Calculated properties

| Compound | Symmetry | Case | Method | Remark | Result |
|---|---|---|---|---|---|
| ReMoO6 | P4mm | F-for-O substitution (F_O) (next to 2 Re), doped with 16.7% fluorine | DFT-PBEsol | - | density of states within about 0.4 eV of the Fermi level 0.300 states/eV per atom |
| nickel(III) oxide (Ni2O3) | R-3c | (0001) surface, 6.6 Å thick | DFT-PBE | - | work function 5.31 eV |
| tetragonal SrHfO3 | I4/mcm | (100) surface, 5.8 Å film | DFT-PBE | - | mean distance to the nearest neighbour 2.101 Å; distance between the film's outermost nuclei 4.755 Å; shortest distance between two atoms 1.935 Å |
| In2Ga2AlP5 | R3m | - | DFT-PBE | - | bulk modulus 69 GPa |
| CuAu-ordered InGaSb2 | - | neutral Ga-on-In antisite defect (Ga_In), vs. pure elements, 32 atoms/cell | DFT (LDA) | doubtful | formation energy -0.08 eV |
| Heusler Ru2TiSn | - | (1 1 0) surface, 8.8 Å thick | r2SCAN+rVV10 | - | work function 4.40 eV |
| Ti5C2N3 | C2/m | - | DFT-PBEsol | - | density of states within about 0.4 eV of the Fermi level 0.320 states/eV per atom |
| YFeNiSi2 | I-4m2 | (1 0 0) surface, 7.7 Å thick | RPBE | doubtful: it includes the strain energy of another functional's geometry | surface energy 2.01 J/m2 |
| Ga3AlS6 | R3 | Sn-for-Ga substitution (Sn_Ga) (site 2 of 3), 1/9 substitution | DFT-r2SCAN | doubtful: the moment doesn't fit the electron count, so bands are partly filled on this k-mesh | net spin moment of the cell 0.749 μB; largest spin moment on one atom 0.165 μB |
| CoNi2 | - | film, in (0001) orientation,, ~12 Å thick ({111} of the parent cubic lattice) | DFT (LDA) | - | net magnetic moment 0.99 μB/atom |
| Ge3Si2C3 | P3m1 | neutral Si vacancy (site 2 of 2), 32-atom cell, from the pure elements | DFT-PBE | - | formation energy -0.09 eV |
| SrCu4As2 | R-3m | Si-for-As substitution (Si_As), doped with 25% silicon | DFT-PBEsol | - | density of states within about 0.4 eV of the Fermi level 0.286 states/eV per atom |
| Ta4NbC5 | - | film, in (100) orientation,, thickness ≈ 9 Å, indexed as {211} in the underlying cubic cell, Ti substituted for the outermost Ta | DFT-PBEsol | - | work function 3.71 eV |
| 3R-molybdenum diselenide | - | 2D sheet, thickness of 4 layers | rev-vdW-DF2 | doubtful | ionization energy 5.13 eV |
| AlGaI6O18 | P3 | - | SevenNet-l3i5 (machine-learned potential) | - | shear modulus (Hill average) 16.08 GPa; Young's modulus (Hill average) 40.31 GPa; highest zone-centre vibration of the computed cell 799.0 cm⁻¹; energy of mixing from AlI3O9 and GaI3O9 in the P63 structure 0.074 meV/atom; Poisson's ratio (Hill average) 0.253; longitudinal speed of sound in a polycrystal 3.171 km/s |
| Fe4Co | C2/m | - | RPBE | doubtful: it includes the strain energy of another functional's geometry | formation energy 0.26 eV/atom |